DFT-r2SCAN predicts that monoclinic ZnGa₂S₂Te₂ (C2, no. 5) (remark: doubtful) has a hole mass (harmonic mean over directions) of 0.297 m_e. PET-OMat-S+D3(BJ) (machine-learned potential) predicts that rhombohedral MgZn₆Se₆Te (R3m, no. 160) has a lowest optical phonon at the zone centre (negative if imaginary) of 23.10 cm⁻¹, a mean lattice thermal conductivity at 300 K of 6.680 W/(m K), a lattice thermal conductivity across the c axis at 300 K of 7.326 W/(m K), a lattice thermal conductivity along the c axis at 300 K of 5.387 W/(m K) and a mean lattice thermal conductivity at 300 K with a single isotope of each element of 6.923 W/(m K).